Al2Ti7O15 in P-1, #2 by r2SCAN+U => bulk modulus K 212 GPa
WPd4Pt in P2/m, #10 by r²SCAN => bulk modulus K 223 GPa
TiNb7 in I4/mmm, #139 by r²SCAN => bulk modulus K 165 GPa
LiAlB2O5 in C2/c, #15 by r²SCAN => bulk modulus K 61 GPa
LaYAuZn in P4mm, #99 by r²SCAN => bulk modulus K 68 GPa
Fe6Ni5Pd in Cmmm, #65 by r²SCAN => bulk modulus K 192 GPa
LiNi(SO4)F in P-1 by r2SCAN+U => bulk modulus K 73 GPa
AlW3O8 in P-1, #2 by r2SCAN+U => bulk modulus K 224 GPa
TaFeRuZn in F-43m, #216 by r²SCAN => bulk modulus K 193 GPa
Ta4Al3 in P6/mmm, #191 by r²SCAN => bulk modulus K 183 GPa
TiFe2Ni9 in P4/mmm, #123 by r²SCAN => bulk modulus K 212 GPa
Sr5Ge2As in I4/mcm, #140 by r²SCAN => bulk modulus K 35 GPa
Ca2AuGe in P21/m, #11 by r²SCAN => bulk modulus K 50 GPa
Ca6MgGa5 in Cmmm, #65 by r²SCAN => bulk modulus K 39 GPa
HfNi4Pd in F-43m by r²SCAN => bulk modulus K 209 GPa
Ca5MoN5 in Pbcm by r²SCAN => bulk modulus K 91 GPa